{"formula": "ordered Sn0.5Ge0.25Si0.25(11-20) surface", "sg": "#160", "case": "4.2 Å film, hydrogen-capped", "xc": "PW91", "calculated smallest direct gap [eV]": 1.835}
{"formula": "ordered Sn0.2Ge0.8", "sg": "#12", "case": "neutral H interstitial, 30-atom cell", "xc": "WC", "remark": "doubtful", "density of states within about 0.4 eV of the Fermi level [states/eV per atom]": 0.130}
{"formula": "Ga3As2Sb", "sg": "P3m1", "case": "(11-20) surface, 6.3 Å film", "xc": "PBE", "surface energy [J/m2]": 0.5}
{"formula": "Ca2SbCl", "sg": "P3m1", "case": "(11-20) surface, 9.2 Å film", "xc": "HSE06@PBE", "calculated smallest direct gap [eV]": 1.906}
{"formula": "hexagonal perovskite RbNiCl3", "xc": "r²SCAN+rVV10", "magnetic moment [μB/atom]": 0.4}
{"formula": "Mo3S4SeTe", "sg": "#8", "case": "Br atom occupying a S lattice site (site 1 of 4), 1 in 20", "xc": "LDA", "remark": "doubtful: it includes the strain energy of another functional's geometry", "substitution energy [eV]": 1.4}
{"formula": "PdSi(001) surface", "sg": "#129", "case": "20.1 Å film", "xc": "r²SCAN", "work function [eV]": 4.0}
{"formula": "fluorite-type AuIn2", "xc": "r²SCAN", "lattice constant a [Å]": 6.572, "density [g/cm³]": 9.982, "mean distance to the nearest neighbour [Å]": 2.846, "shortest distance between two atoms [Å]": 2.846, "observed": "a = 6.515 Å (fluorite type), density = 10.3 g/cm³"}